First-principles data

Task: estimate the r²SCAN+rVV10 result for a metal-ferroelectric-metal stack of (111)-oriented Pca2_1 HfO$_2$ and Ni(111) electrodes at zero bias (6 cation layers thick, fcc Ni strained to match the film, abrupt interfaces, single domain, polarization referenced to cubic fluorite) (remark: not checked against measurements).
Answer: lower principal strain of the electrode to fit the film (positive if tensile) -3.5 % and higher principal strain of the electrode to fit the film (positive if tensile) -0.9 %

Task: estimate the r²SCAN+rVV10 result for a shorted capacitor of polar (Pca21) HfO2 (001) between Ti-ended TiC(111) electrodes (8 cation planes thick, rock-salt TiC strained to fit the film, abrupt single-domain model, polarization counted from cubic fluorite) (remark: not checked against measurements).
Answer: lower principal strain of the electrode to fit the film (positive if tensile) -1.5 % and higher principal strain of the electrode to fit the film (positive if tensile) -1.3 %